Calculated properties

When Sc3GaO6 (R-3) is calculated with HSE06, the net spin moment is 0.00 μ_B/atom.
When chalcopyrite ZnGeSb2 (#122) is calculated with HSEsol, the net spin moment is 0.00 μ_B/atom.